Computed values

| compound | symmetry | case | method | result | experiment |
|---|---|---|---|---|---|
| AlBaSrZn | R3m, no. 160 | - | DFT (PBEsol) | elastic-constant Debye temperature T_D 154.2 K | - |
| NaLuS2 | R-3m | - | CAM-B3LYP | calculated E_g (direct) 7.283 eV | - |
| Cd5SSe4 | R3m, no. 160 | - | PET-OMat-S (machine-learned potential) | lowest zone-center optical phonon frequency (negative if imaginary) 24.83 1/cm | - |
| K4CdAs2 | R-3m | at 2 GPa | HSE06@PBE | calculated bandgap 1.40 eV | - |
| Ta4GeSi7 | Pmm2 | - | BEEF-vdW | calculated bandgap 0.00 eV | - |
| CdTe | R3m, no. 160 | - | r2SCAN meta-GGA | calculated bandgap 1.20 eV | CdTe (F-43m): band gap 1.45 eV (298 K) |
| SnGe7C4 | P3m1 | -0.5% uniaxial strain along [11-20] | GFN1-xTB (tight binding) | volume per atom 16.4 A^3/atom | - |
| rhombohedral LiNbO3 | R3c, no. 161 | under biaxial strain of +1% in the (0001) plane | r2SCAN meta-GGA | static dielectric constant ε_0 35.9 | unstrained LiNbO3 (R3c): static permittivity 28 (single crystal, along polar axis) |
| HfIrAl | F-43m | - | vdW-DF2 | volume per atom 20.8 A^3/atom | - |
| Cd7S2Te5 | R3m, no. 160 | - | r2SCAN meta-GGA | calculated density 5.474 g/cm³; mean nearest-neighbour distance 2.710 Å; cell parameter a 4.499 Å; c lattice constant 77.28 Å; average nearest-neighbor distance at the 4-coordinate Cd site 2.761 Å | - |
| Ge2Ta | P6222, no. 180 | pressure: 20 GPa | HSE06 hybrid DFT | lowest zone-center optical phonon frequency (negative if imaginary) 77.73 1/cm | - |
| C2CaCdN4 | R-3m, no. 166 | SL with (m, n) = (2, 2) | PET-OMAD-S (machine-learned potential) | orientation-averaged phonon thermal conductivity at 300 K 3.581 W/(m K); phonon thermal conductivity perpendicular to the c-axis at 300 K 3.821 W/(m K); c-axis component of the lattice thermal conductivity tensor at 300 K 3.100 W/(m K); average lattice thermal conductivity of the isotopically pure crystal at 300 K 3.595 W/(m K) | - |